First-principles data

Compound	Space group	Theory	Compression modulus [GPa]
Zr7WB16	P6/mmm	r²SCAN	253
ZrMoSe	P4/nmm	r²SCAN	61
BaCu2O4	C2/m	r²SCAN	60
SrAs2O6	P6_3/mcm	r²SCAN	125
GdBi31O16Se32	P1	r2SCAN+rVV10	54
La7Ni8HfO16(O2)8	P1	r2SCAN+U	126
Li24CuZn7P4	P3m1	r²SCAN	42
SiS2	Fdd2	r2SCAN+rVV10	25
CoVO4	C2/m	r2SCAN+U	185
Tl2ReTc3O16	P-1	r2SCAN+rVV10	20
Al5As3Se3	Cm	r2SCAN+rVV10	54
CaCo(BO3)2	R-3	r²SCAN	141